vdW-DF2 gives Mg3ZnHf4Co6 (Pm, No. 6) a N(E) within ~0.4 eV of E_F of 0.836 states/eV per atom.
PBEsol+DMFT gives Fe4Ni3Pt2 (Imm2, No. 44) a largest paramagnetic-state d-shell local moment at long times of 2.336 Bohr magnetons and a maximum short-time (τ = 0) d-shell moment of 2.652 Bohr magnetons.